Computed values

At the r2SCAN level, LaFeCoP2 (I-4m2) shows a n(La 5d) per atom summed over filled states of 2.2, a n(La 4f) per atom summed over filled states of 0.2, an EF-referenced center of mass of the occupied La 4f partial DOS of -1.88 eV, a n(Fe 3d) per atom summed over filled states of 7.1, an EF-referenced center of mass of the occupied Fe 3d partial DOS of -2.14 eV and a n(Co 3d) per atom summed over filled states of 8.0.

At the r2SCAN+U level, Mn2CrTi3(PO4)6 (R3, rhombohedral) shows a closest P–O contact distance of 1.50 Å, a closest Ti–O contact distance of 1.86 Å, a closest Cr–O contact distance of 1.94 Å and a closest Mn–O contact distance of 2.22 Å.

At the r2SCAN+U level, NaLaCu2F8 (I422) shows a main component Vzz of the EFG tensor at F of 8.05 ×10²¹ V/m² and a F-site field-gradient asymmetry parameter of 0.29.

According to r2SCAN, Ni2Ge (P21/m) has a bulk resistivity times mean free path along the axis where the product is largest of 27.3 ×10⁻¹⁶ Ω m².

At the r2SCAN level, Al2TiO5 (aluminium titanate) (Cmc2_1, orthorhombic) shows a non-SOC r2SCAN band gap of 3.73 eV.

According to r2SCAN, L12 YPd3 (Pm-3m, cubic) has a n(Y 4d) per atom summed over filled states of 2.0, an EF-referenced center of mass of the occupied Y 4d partial DOS of -2.76 eV, a n(Pd 4d) per atom summed over filled states of 9.4 and an EF-referenced center of mass of the occupied Pd 4d partial DOS of -2.55 eV.

According to r2SCAN+rVV10, Ba2MgGa (R3m, rhombohedral) has a plasma frequency ωp of 0.56 eV, a root mean square (RMS) electron velocity on the Fermi surface of 1.06 ×10⁵ m/s, a ρ0λ product of 187 ×10⁻¹⁶ Ω m², a min. plasma freq. of 0.38 eV, a maximum plasma frequency of 0.63 eV and a resistivity–mean free path product along the best axis of 147 ×10⁻¹⁶ Ω m².

According to r2SCAN, Ti5Co6Ga (Immm, orthorhombic) has a stiffness coefficient c11 of 302 GPa, a stiffness coefficient c12 of 107 GPa, a stiffness coefficient c13 of 94.1 GPa, a stiffness coefficient c22 of 272 GPa, a stiffness coefficient c23 of 113 GPa and a stiffness coefficient c33 of 298 GPa.

According to r2SCAN + SOC, C14H19N3O3 (P-1, triclinic) has a r2SCAN gap with SOC of 3.08 eV.

At the r2SCAN+rVV10 level, La2ScAs2 (P4/mbm, tetragonal) shows an EF-referenced center of mass of the occupied As 4s partial DOS of -10.97 eV, a n(As 4p) per atom summed over filled states of 3.7 and an EF-referenced center of mass of the occupied As 4p partial DOS of -3.10 eV.

According to r2SCAN+rVV10, AgCu2SbTe4 (I-42m, tetragonal) has a reflectance at 450 nm of 35 %, a reflectance at 550 nm of 41 %, a reflectance at 633 nm of 41 % and a reflectance at 650 nm of 40 %.

According to r2SCAN+rVV10, Cu3PdCl8 (C2/m) has a volume per atom of 22.0 Å³/atom.

According to r2SCAN, Hf2PtGe2 (C2/m, monoclinic) has a n(Ge 4p) per atom summed over filled states of 3.0 and an EF-referenced center of mass of the occupied Ge 4p partial DOS of -4.23 eV.

At the r2SCAN level, Ca4MgAg3 (P4/mmm, tetragonal) (remark: metallic, and in good metals electrons carry most of the heat) shows a bulk-to-shear modulus ratio of 2.87, a longitudinal sound velocity vL of 3.59 km s⁻¹, a transverse speed of sound of 1.75 km s⁻¹, an average sound velocity of 1.97 km s⁻¹, a Debye temperature θD of 197 K and a minimum lattice thermal conductivity of 0.45 W/mK.

According to r2SCAN, Sc3TiN4 (Cmmm, orthorhombic) has a ΔHf of -2.12 eV per atom.

According to r2SCAN, Cu5Zn4 (I4/mmm, tetragonal) has a density of states at the Fermi level of 0.27 per eV per atom.